Formula, Symmetry, Case, Theory, Result
monoclinic ordered Hf0.25Ti0.75Si0.5Ge0.5, Pm, uniaxial [100] strain of -2%, r²SCAN, density of states within about 0.2 eV of the Fermi level 0.256 states/eV per atom
tetragonal Au4NI, I-4m2, -, LDA, density of states within about 0.2 eV of the Fermi level 0.177 states/eV per atom
AlB2-type TaB2, P6/mmm, under 2 GPa, PBE, "density of states within about 0.2 eV of the Fermi level 0.351 states/eV per atom; mean Fermi velocity 8.531 10⁵ m/s; Drude plasma energy (mean over directions) 9.083 eV; Drude plasma energy (in the basal plane) 8.947 eV; Drude plasma energy (along c) 9.349 eV; resistivity times mean free path, ρλ (mean over directions) 5.788 10⁻¹⁶ Ω m²"
monoclinic Pt3PdGe2Si2, Pm, uniaxial [001] strain of +0.8%, MS2, density of states within about 0.2 eV of the Fermi level 0.251 states/eV per atom
tetragonal Ca2MnCoO6, P4/mmm, -, LDA, density of states within about 0.2 eV of the Fermi level 0.601 states/eV per atom; spin polarisation near the Fermi level 15.34 %; largest spin moment on one atom 2.203 μB
tetragonal TaNi2, I4/mmm, -, PBE, density of states within about 0.2 eV of the Fermi level 0.454 states/eV per atom; mean Fermi velocity 4.054 10⁵ m/s
α-WP2, -, "ε = +3% along [001], all other strain components zero", optB88-vdW, density of states within about 0.2 eV of the Fermi level 0.254 states/eV per atom
WMo, Cmme, -, r²SCAN, density of states within about 0.2 eV of the Fermi level 0.488 states/eV per atom; mean Fermi velocity 7.741 10⁵ m/s
rhombohedral HfNbO4, R-3m, -, PBEsol, density of states within about 0.2 eV of the Fermi level 0.965 states/eV per atom
LuSnPBr, R3m, -0.75% uniaxial strain along [0001], rVV10, "density of states within about 0.2 eV of the Fermi level 0.609 states/eV per atom; mean Fermi velocity 2.415 10⁵ m/s; energy relative to the unstrained cell 0.171 meV/atom; uniaxial stress, positive in tension -0.267 GPa"
hexagonal Ru2B3, P63/mmc, -, vdW-DF2, density of states within about 0.2 eV of the Fermi level 0.242 states/eV per atom
RbScNiN2, P-4m2, -, PBE, density of states within about 0.2 eV of the Fermi level 0.186 states/eV per atom
cubic Mo2Ru, Fm-3m, under 3 GPa, LDA, density of states within about 0.2 eV of the Fermi level 1.062 states/eV per atom; mean Fermi velocity 4.513 10⁵ m/s
PdNiSi4, R-3m, at 2.5 GPa, PBE, density of states within about 0.2 eV of the Fermi level 0.340 states/eV per atom
rhombohedral TiTa, R-3m, -, PBE, density of states within about 0.2 eV of the Fermi level 1.546 states/eV per atom; mean Fermi velocity 4.022 10⁵ m/s; energy relative to the P-6m2 structure -10.29 meV/atom
orthorhombic ordered In0.5Al0.5P0.5Sb0.5, Pmm2, under 2 GPa, WC, density of states within about 0.2 eV of the Fermi level 0.361 states/eV per atom